DFT results

SrMg2S3 [P-3m1], Mg on Sr's site by r2SCAN with HSE06 band edges → ZPL of the conduction-band-to-defect transition (initial charge state +1) 3.22 eV, Franck–Condon shift for electron capture at charge +1 1.10 eV, avg. phonon energy (e⁻ capture at q = +1) 30 meV, S (Huang–Rhys, lower bound) for e⁻ capture at q = +1 36.8, classical activation energy for non-radiative electron capture by a centre of charge +1 1.02 eV, luminescence band maximum for radiative capture of an electron by the defect with charge +1 2.12 eV
olivine-type calcium thiosilicate, point defect Pm<sub>Ca</sub>, 4c site (0.23, 0.25, 0.48) by r2SCAN with HSE06 band edges (remark: further charges may be stable) → ZPL energy for hole capture by the 0 charge state 3.37 eV, lattice reorganization energy λ (h⁺ capture, initial q = 0) 0.33 eV, mean phonon energy of the q → q + 1 hole-capture transition with q = 0 40 meV, Huang–Rhys factor (lower bound) for hole capture in the 0 charge state 8.1, classical hole capture barrier (q = 0) 7.08 eV, luminescence band maximum for radiative capture of a hole by the defect with charge 0 3.04 eV